formula, symmetry, case, theory, remark, result
ScTaB2, Amm2, -, SevenNet-l3i5 (machine-learned potential), -, bulk elastic modulus 175 GPa
VCoSi (vanadium cobalt silicide), No. 216, "+2.4% equibiaxial strain in (001), other strain components zero", PBEsol, -, energy relative to the unstrained structure 20.95 meV atom⁻¹; direction-averaged in-plane stress σ_ip (positive for tension) 10.41 GPa
PdPt2Sb2 (palladium platinum antimonide), No. 166, -, r²SCAN, without LO-TO splitting, top zone-centre optical mode 179 cm-1
intermetallic ScPdCu, No. 63, -, PET-OMat-S (machine-learned potential), -, E_form -0.6 eV per atom